Computed values

Ba$_3$Pd$_3$Zn$_3$Ga$_2$Si (space group Cm, No. 8)
functional: r2SCAN meta-GGA
average bond length from Ga to its 6 closest atoms: 2.595 Å
average bond length from Si to its 6 closest atoms: 2.578 Å

La$_3$CuGa$_2$ (space group P4/mmm, No. 123)
functional: r2SCAN meta-GGA
atomic volume: 26.0 Å³ per atom

Cd$_2$Hg$_2$Se$_2$STe (space group Pm, No. 6)
functional: vdW-DF2
maximum phonon frequency at Γ (simulation cell): 208.8 1/cm

Cs$_2$SrCl$_4$ (space group I4/mmm, No. 139)
functional: PBE0
computed E$_g$ (direct): 6.931 eV

YNi$_4$Sn (space group Cmmm, No. 65)
functional: HSE06 hybrid DFT
remark: without LO-TO splitting
ω$_{max}$(Γ): 310 1/cm

Al$_2$Se$_3$ (space group R$\bar{3}$, No. 148)
functional: PET-OMAD-S+D3(BJ) (machine-learned potential)
average κ$_L$ at 300 K: 4.548 W/mK
lattice thermal conductivity perpendicular to the c axis at 300 K: 5.040 W/mK
lattice thermal conductivity parallel to c (300 K): 3.564 W/mK
Tr(κ$_L$)/3 at 300 K with zero isotopic mass variance: 4.606 W/mK

La$_6$Tl$_4$AlGa (space group C2/m, No. 12)
functional: r2SCAN meta-GGA
near-Fermi-level density of states (DOS, window half-width ≈ 0.4 eV): 0.705 states/eV per atom
maximum phonon frequency at Γ (simulation cell): 189.0 1/cm
formation energy referenced to the P$\bar{3}$m1 phases of La$_3$Tl$_2$Ga and La$_3$Tl$_2$Al: -0.368 meV/atom

Mg$_3$BeTe$_4$ (space group P$\bar{4}$3m, No. 215)
functional: r2SCAN meta-GGA
remark: without LO-TO splitting
ω$_{max}$(Γ): 391 1/cm

SrAu$_5$ (space group F$\bar{4}$3m, No. 216)
functional: r2SCAN meta-GGA
unit-cell edge length a: 7.896 Å
crystal density: 14.47 g cm⁻³
⟨d$_{NN}$⟩: 2.944 Å

romarchite (SnO), -2% uniaxial strain along [110]
functional: optB88-vdW
remark: without LO-TO splitting
ω$_{max}$(Γ): 463 1/cm

W$_2$Mo (space group Fmmm, No. 69)
functional: SOGGA
near-Fermi-level density of states (DOS, window half-width ≈ 0.2 eV): 0.501 states/eV per atom
Fermi-surface average of v$_F$: 7.634 10⁵ m/s

V2W3 (space group R-3m)
functional: HSE06 hybrid DFT
heat of formation: -0.11 eV per atom